First-principles data

| Crystal | System | Theory | Remark | ¹¹⁵In nuclear quadrupole coupling constant (C_Q) [MHz] |
|---|---|---|---|---|
| a-InGaZnO4 model prepared by cooling at 3 K/ps | In atom (bonded to 7 O; to 6 O without the defect; 2.84 Å from the defect) at interstitial H (charge -1; as a hydroxyl; nearest metals Ga at 2.4 Å, Zn at 2.5 Å, Zn at 2.6 Å, In at 2.7 Å and In at 2.8 Å) | HSE06 on r²SCAN geometries | such values missed their lab check, which had only other elements; a learned potential made the glass; metals trap two of the electrons, and in HSE06 such forms are almost never as stable as charge +1; includes a lasting rearrangement of the glass | 195 |